Simulation summary

- ordered Au$_{2}$Sn$_{0.5}$Si$_{0.5}$Bi$_{2}$ [No. 6]: SG4 volume 25 Å³ per atom
- Ba$_{3}$Ti$_{2}$S$_{6}$ [No. 139], (001) plane strained biaxially by -0.5%: r²SCAN (remark: doubtful) volume 26 Å³ per atom